DFT results

crystal	space group	system	method	remark	computed largest energy gap near the Fermi level [eV]	computed HOMO-LUMO gap [eV]	experimental value
α-CuInSe₂	-	-	HSE06	-	0.778	0.778	band gap 1.04 eV (298 K)
LiHfPtAl	F-43m	neutral Pt vacancy, 32-atom cell	B3PW91	-	1.478	1.478	-
orthorhombic rubidium potassium platinum telluride (RbKPtTe₂)	Imm2, no. 44	neutral platinum-site vacancy, supercell of 40 atoms	LDA	doubtful: the moment doesn't fit the electron count, so bands are partly filled on this k-mesh	0.528	0.000	-
SrCaTe4	P4/nbm	Lu substituting for Sr, 25% Lu	HSE06	-	0.613	0.000	-